Calculated properties

Crystal & Symmetry & Case & Method & Remark & Result \\
\hline
AlN (aluminium nitride) & P6_3mc & ordered alloy with B on 1 of 8 Al sites, wurtzite phase, neutral Al7BN8 cell with P3m1 symmetry, sheared on the (10-10) plane in the [-12-10] direction, all other stresses relaxed to zero & r²SCAN & the structure may change to another form before the highest stress & relative volume change at 16.5% shear strain 1.9 %; relative volume change at 20% shear strain 1.6 %; relative volume change at 23.5% shear strain 0.8 % \\
single Al adatom on the Pt(100) surface & - & - & r2SCAN+rVV10 & - & energy change on exchange with a surface atom 0.387 eV \\
free-standing SnO2(101) thin film (rutile, P42/mnm, 2 cation layers) & - & bare surfaces & HSE06 on r2SCAN+rVV10 geometries & not checked against measurements & surface formation energy (mean of both faces) 1.50 J/m^2; energy relative to bulk rutile (P42/mnm) 1276.1 meV per cation; magnitude of the vacuum-level step across the film 0.00 eV \\
baddeleyite-type hafnium dioxide & - & Sc dopant on a Hf site paired with a S dopant on an O site, charge 0, spin 1/2, on the O site with 3 Hf at a mean 2.08 Å, about C1 symmetry, nucleus: Sc with 6 O at 2.06 to 2.39 Å and 1 S at 2.41 Å, part of the defect, 2.41 Å from the atom with the most spin & r2SCAN on HSE06 geometries & transition-metal guests' couplings missed their lab check; this charge is never the stable one & ⁴⁵Sc isotropic hfc constant 13.9 MHz; anisotropic hyperfine constant b of ⁴⁵Sc (A∥ = a + 2b) 4.97 MHz \\
monoclinic zirconium oxide & P2_1/c & Ba dopant on a Zr site, net magnetization 2 μB (q = +2), 1 μB (q = +1) & r²SCAN & the same atoms are lower as another defect; one charge would lose its carrier to a band; such energies were too low in their lab check & vertical emission energy for radiative electron capture at charge state +2 3.24 eV \\
non-crystalline In-Ga oxide of metal composition In:Ga = 3:1 & - & O atom (bonded to 3 In and 1 Ga; 2.69 Å from the defect) at an O vacancy (charge 0; the missing O was bonded to 3 In and 1 Ga; nearest metals In at 1.7 Å, In at 2.0 Å, Ga at 2.4 Å, In at 2.7 Å and In at 3.6 Å) & r²SCAN & such values missed their lab check; a learned potential made the glass & ¹⁷O quadrupole coupling constant (C_Q) 4.40 MHz; asymmetry parameter of the nuclear quadrupole interaction 0.39 \\
SiO2 (silicon(IV) oxide) & P4_2/mnm & (001) surface, rutile type, 1×1 cell, 16.0 Å thick relaxed slab, cut across planes 1.33 Å apart, Si and O exposed on both faces & r²SCAN & may depend on the slab's thickness; may be a surface state & binding energy of the highest occupied state relative to the vacuum level 6.85 eV \\
amorphous In-Ga-Zn oxide (In:Ga:Zn = 1:4:1) & - & Zn atom (bonded to 5 O at 2.00 to 2.31 Å), defect-free, quenched sample 3 & HSE06 on r2SCAN geometries & such values missed their lab check; a learned potential made the glass & ⁶⁷Zn quadrupolar coupling constant C_Q 27.1 MHz \\
HfO2, tetragonal, S.G. P42/nmc, C on 1.56% of anion sites, compensating O vacancies on 1.56% of O sites & - & supercell of Hf32CO62, σij = 0 for all components & r2SCAN+rVV10 & the tetragonal cell is distorted, and is tetragonal only on average; the atoms moved further after the cell was relaxed, which leaves some stress & CN_eff(Hf) 6.5; average length of bonds to Hf 2.129 angstrom; CN_eff(O) 3.3; average length of bonds to O 2.131 angstrom; CN_eff(C) 4.0; average length of bonds to C 2.148 angstrom \\
clean SrO-terminated (001) surface of tetragonal SrTiO3 & - & etch step CF3I(g) → CF3 (on 1 O and 2 Sr) + I (on 2 Sr), with the surface's Ti-O, Sr-O and Sr-O parted (CF3I breaking its C-I bond), surface area of 1.21 nm² per cell & r2SCAN+rVV10 & - & Bader charge of the reacting Sr at the TS 1.61 e; Bader charge of the reacting O at the TS -1.20 e; Bader charge of the reacting C at the TS 1.82 e; Bader charge of the reacting I at the TS -0.25 e \\
ordered Hf0.5Zr0.5O2 & Pc & Ta dopant on a Hf site paired with a N dopant on an O site, polar orthorhombic phase, Hf and Zr in alternate (001) planes, charge +1, spin 1/2, on the O site with 2 Hf and 1 Zr at a mean 2.11 Å, about C1 symmetry, nucleus: Ta with 1 N at 2.00 Å and 6 O at 2.01 to 2.17 Å, part of the defect, 2.0 Å from the atom with the most spin & HSE06 & transition-metal guests' couplings missed their lab check; this charge is never the stable one; the PAW potential made test molecules' isotropic parts too large; the isotropic part lacks core polarization; in a test radical the isotropic part was over 25% off the all-electron value & principal ¹⁸¹Ta HFCC (lowest in magnitude) -78.4 MHz; intermediate-magnitude principal value of the ¹⁸¹Ta hyperfine coupling tensor -84.5 MHz; ¹⁸¹Ta A-tensor principal component with the largest absolute value -86.5 MHz \\
a-In–Ga–Zn–O with cation ratio In:Ga:Zn = 2:1:3 & - & O atom (bonded to 4 Zn; 3.22 Å from the defect) at interstitial H (charge -1; as H on metal; nearest metals Zn at 1.7 Å, Zn at 1.9 Å, Zn at 2.5 Å, Zn at 2.8 Å and Zn at 3.1 Å) & r²SCAN & not checked against measurements; a learned potential made the glass; usually not the lowest form at this charge; includes a lasting rearrangement of the glass; without the cell's charged background, about 0.2 eV higher per unit of positive charge; with the core hole its sign may differ & initial-state oxygen 1s core-electron binding energy minus its mean value in the film without defects -0.07 eV; initial-state oxygen 1s core-electron binding energy minus that of the same atom without the defect -0.12 eV \\
As substituting for Si at the coincidence interface of B20 CoSi(001) with Ti(0001) & - & substituting for Si 1.0 Å from the interface plane, one solute atom per 1.15 nm², matched at 6:15 surface cells, rotated by 0°, Ti strained by 3.4% and -0.5% & r²SCAN & not checked against measurements; an idealized interface, with no sites tried inside the Ti; the partner has distorted; r2SCAN probably overstates its magnetism; a lower structure may exist; a lower, rearranged form isn't counted; may not be fully relaxed; the host has moments that may be an artifact; the interface was relaxed in a higher electronic state & segregation energy relative to a substitutional site in bulk CoSi (negative = favorable segregation) -0.94 eV \\
amorphous InGaZnO4 of low density (4.75 g/cm³) & - & O vacancy holding one H (charge 0; as H on metal; the missing O was bonded to 1 In, 1 Ga and 1 Zn; nearest metals In at 2.1 Å, Zn at 2.1 Å, Ga at 3.0 Å, Ga at 3.5 Å and Zn at 3.7 Å) & LAK on r2SCAN geometries & not checked against measurements; a learned potential made the glass; this form is never the stable one in HSE06 & rms width of the whole ESR spectrum from In, Ga and H hyperfine coupling 736.0 mT; residual In, Ga and H hyperfine-induced ESR width without the dominant nucleus (SD of the full spectrum about its centre) 6.5 mT; spin-density participation ratio normalised to a cell of about 170 atoms 0.018 \\
reaction Ru(C6H6)(chd)* → Ru(cyclo[CCHCHCHCHCH])(chd)* + H* on Al-terminated RuAl(100) precovered with 22.3 Ru per nm² & - & 1.61 nm² cell, chd: 1,3-cyclohexadiene & r2SCAN+rVV10//rev-vdW-DF2 & the same calculation in rev-vdW-DF2 missed its lab check on clean surfaces' barriers; the barrier may be far too high, as the path may not begin at the reactant's lowest pose; the program warned about an electronic state; the search may have missed a lower arrangement of the layer; a lower path, on which other bonds change too, may exist; the barrier may be too low, as DFT didn't follow the whole path; it binds differently on the clean surface & transition-state energy relative to that on the clean surface, both referenced to the gas phase -5.68 eV \\
Si3Ge (P-4m2) doped with bismuth to 3.8×10²⁰ cm⁻³ (3.12% of the germanium sites) & - & long-range-ordered alloy, regularly spaced neutral dopants, constrained to the pristine r2SCAN cell, no SO coupling & TASK on r2SCAN geometries & not checked against measurements & energy of the conduction valley at 0.33 of the way from Γ to Z relative to the band edge in the undoped host 0.254 eV; change upon doping in the energy offset from the CBM of the conduction valley at fractional position 0.33 on the path from Γ to Z 0.108 eV \\
gaseous Mo(CO)5(py)⁻ & - & doublet, anion of: pentacarbonyl(pyridine)molybdenum & ωB97X-D3(BJ) & - & highest Hirshfeld spin population on one carbonyl ligand 0.02; Hirshfeld spin population on the pyridine ligand 0.96 \\
non-crystalline In-Zn oxide of metal composition In:Zn = 1:3 & - & O atom (neighbours Zn at 1.93 Å (which has 4 O), Zn at 1.93 Å (4 O), In at 2.02 Å (4 O)), defect-free quenched configuration #6, spectral broadening 1 eV, measured ZnO peak used as the energy calibration standard & r2SCAN with a full core hole & not checked against measurements; a learned potential made the glass & O K-edge XAS peak cross-section (1st of 2 peaks) 1.04 Mb; maximum cross-section σ_max of O K-edge absorption peak 2 of 2 0.41 Mb \\
the aqueous conversion of [Hf(C4H3O5)(OH)(H2O)3] (distorted capped octahedral, singlet, ligand bound by 1 alcohol O and 2 carboxyl O) to [Hf(C4H4O5)(OH)2(H2O)2] (pentagonal bipyramidal, singlet, ligand bound by 1 alcohol OH and 2 carboxyl O, protonated at coordinated alcohol O) & - & balanced by liquid water; ligand, in any protonation state: L-malate & PBE0-D3(BJ)/SMD//B3LYP-D4 with no outer waters & not checked against measurements & change in standard Gibbs free energy at 25 °C -4.8 kJ mol⁻¹ \\
ordered GeSe0.25S0.75 & P-1 & Sn dopant on a S site, ordered-alloy cell, site 2i, Ge coordination number 3, mean interatomic distance to these Ge atoms 2.43 Å & DD-RSH-CAM & a charge may not be stable & trap level Et − Ev (0/-) 0.90 eV; trap depth Ec − Et (0/-) 0.67 eV; trap level Et − Ev (-/2-) 0.93 eV; trap depth Ec − Et (-/2-) 0.64 eV \\
ZnO (zinc monoxide) & P6_3mc & wurtzite phase, tensile loading in the [2-1-10] direction under 4 GPa constant confining pressure, remaining stresses relaxed, stress and strain measured from the hydrostatically compressed state & r²SCAN & - & d(Zn–O) of the most stretched bond at tensile strain ε = 12.5% 1.983 angstrom; d(Zn–O) of the most stretched bond at tensile strain ε = 15% 1.990 angstrom; d(Zn–O) of the most stretched bond at tensile strain ε = 15.4% 1.992 angstrom; d(Zn–O) of the most stretched bond at tensile strain ε = 15.8% 1.993 angstrom; d(Zn–O) of the most stretched bond at tensile strain ε = 17.5% 1.999 angstrom \\
bare Ru(0001) & - & C atom (bonded to 3 H and Si; one of 2 alike) of intact adsorbed SiMe2Cl2, coverage 0.99 per nm² & r2SCAN ΔSCF on r2SCAN+rVV10 geometries & not checked against measurements; at best metastable, as a reacted form is lower & initial-state part of the C 1s shift (relative to C bonded to 3 H and Si in gaseous SiMe2Cl2, after adding the adsorbate-free surface's work function) 1.38 eV \\
hexagonal La2O3 & P-3m1 & Ca migration by the vacancy mechanism, path: the lowest for long-range travel within one plane, on La's site, paired with a vacancy of La, charge -4 & HSE06 & the pair may not be bound; a rival form or path lies close; not checked against measurements & ΔP_min, lowest principal value of the transition-state elastic dipole tensor less the orientational average of the ground-state one (P > 0 for expansion) 0.1 eV; middle eigenvalue of ΔP = P_saddle − ⟨P_ground state⟩, with ⟨ ⟩ the average over orientations (positive for lattice expansion) 6.6 eV; ΔP_max, largest principal elastic dipole of the transition state after subtracting the orientation-averaged ground-state dipole (positive for dilatation of the crystal) 17.8 eV \\
non-crystalline In-Zn oxide of metal composition In:Zn = 1:2 & - & In atom (neighbours O at 2.08, 2.10, 2.11 and 2.16 Å; H at 1.83 Å; nearest metal Zn at 2.85 Å; 1.83 Å from the defect) at interstitial H (charge -1; as H on metal; nearest metals In at 1.8 Å, Zn at 1.9 Å, Zn at 2.1 Å, In at 2.9 Å and In at 2.9 Å) & LAK ΔSCF on r2SCAN geometries & not checked against measurements; a learned potential made the glass; usually not the lowest form at this charge; without the cell's charged background, about 0.2 eV higher per unit of positive charge & In 3d chemical shift in binding energy, referenced to the average of all In sites in the defect-free film -0.39 eV \\
beta-gallia & C2/m & Ni at an interstitial site, q = +2, 2 unpaired spins & GGA-PBEsol & - & on-site force constant of Ni along the softest direction 12.7 eV/Å²; on-site IFC of Ni (intermediate axis) 16.1 eV/Å²; largest eigenvalue of the on-site force-constant matrix of Ni 21.1 eV/Å² \\
amorphous gallium zinc oxide (2:1 Ga:Zn) with one O replaced by N & - & O site originally coordinated by two Ga at 1.80 and 1.84 Å and one Zn at 2.13 Å & DD-PBE0 & a learned potential made the glass; not checked against measurements, and a related check on crystals missed; a single hole may be bound too weakly; one site in one model; includes a lasting rearrangement of the glass & trap depth Ec − Et (+/0) 2.03 eV; trap depth Ec − Et (0/-) 1.89 eV; trap level Et − Ev (+/0) 2.20 eV; trap level Et − Ev (0/-) 2.35 eV \\
non-crystalline In-Zn oxide of metal composition In:Zn = 1:5 & - & Zn atom (bonded to 4 O; 2.87 Å from the defect) at interstitial H (charge -1; as H on metal; nearest metals Zn at 1.6 Å, Zn at 1.6 Å, Zn at 2.6 Å, Zn at 2.7 Å and Zn at 2.9 Å) & r²SCAN & not checked against measurements; a learned potential made the glass; the structure isn't a minimum in HSE06; usually not the lowest form at this charge; includes a lasting rearrangement of the glass; without the cell's charged background, about 0.2 eV higher per unit of positive charge; with the core hole its sign may differ & initial-state zinc 1s core-electron binding energy minus its mean value in the film without defects -0.09 eV; initial-state zinc 1s core-electron binding energy minus that of the same atom without the defect -0.01 eV \\
aqueous cleavage of the Si-O bond of Si(CH3)(OH)2-OSiH3 (a cluster model of a low-k organosilicate) by H2O2 (keeping its O-O bond) & - & 3 added explicit waters, c(etchant) = 1 mol/L, along the associative path & r2SCAN-D4/SMD//B3LYP-D4 & this method missed its lab check; the change with temperature is unreliable & log10 of the per-bond transition state theory rate in s⁻¹ at 80 °C in 1 M etchant -1.4 \\
Co (cobalt metal) & Fm-3m & solute Cu on the (111) surface, vicinal (332) face without reconstruction, 11.3 Å terraces separated by close-packed B ledges (triangular microfacets), one ledge-attached Cu adatom per 7.3 Å of ledge & r2SCAN+rVV10 on rescaled PBEsol geometries & - & local magnetic moment on Cu 0.0 Bohr magnetons \\
the reaction MoI4* → MoI3* + I* on Mo(110) precovered with 10.7 O per nm² & - & 1.12 nm² cell & r2SCAN+rVV10//rev-vdW-DF2 & the same calculation in rev-vdW-DF2 missed its lab check on clean surfaces' barriers; the layer has a lower arrangement that the search missed; the saddle has no imaginary mode on a rigid slab; the layer rearranges into a higher form than its reference, and a lower one may exist & transition-state energy referenced to the vapour-phase reactant -2.59 eV \\
α-quartz GeO2 & P3121 & Al on Ge's site next to P on Ge's site, charge +1, spin 1/2, about C1 symmetry, nucleus: O with 1 Ge at 1.83 Å and 1 Al at 1.85 Å, with the most spin & HSE06 & HSE06, which gave the structure, may spread the hole too far & p-orbital spin population in the atom's PAW sphere 0.646 electrons \\
a-In–Ga–Zn–O with cation ratio In:Ga:Zn = 2:1:1 & - & O atom (bonded to 2 In and 1 Ga; 3.75 Å from the defect) at interstitial H (charge -1; as a hydroxyl; nearest metals Zn at 2.6 Å, Ga at 2.7 Å, In at 2.7 Å, In at 2.7 Å and Zn at 3.1 Å) & r²SCAN & not checked against measurements; a learned potential made the glass; it may ionize in a larger cell; metals trap two of the electrons, and in HSE06 such forms are almost never as stable as charge +1; without the cell's charged background, about 0.2 eV higher per unit of positive charge; with the core hole its sign may differ & initial-state oxygen 1s core-electron binding energy minus its mean value in the film without defects -0.04 eV; initial-state oxygen 1s core-electron binding energy minus that of the same atom without the defect 0.04 eV \\